compound, symmetry, system, theory, Seebeck coefficient at 300 K (doping 1e+18 per cm³) [μV/K], Seebeck coefficient at 300 K (doping 1e+19 per cm³) [μV/K], Seebeck coefficient at 300 K (doping 1e+20 per cm³) [μV/K], Seebeck coefficient at 300 K (doping 1e+21 per cm³) [μV/K]
antiperovskite Sc3InC, Pm-3m, electrons, HSE06 with spin–orbit coupling, -33, -34, -41, -31